Simulation summary

At the r2SCAN level, Al-substituting Ti at the [001] symmetric tilt Σ5 (210) grain boundary in CsCl-type RuAl (on the Al site under the strongest compression, 1 solute/1.19 nm²) (remark: not checked against measurements) shows a segregation energy relative to a substitutional site in bulk RuAl (negative = favorable segregation) of 0.82 eV.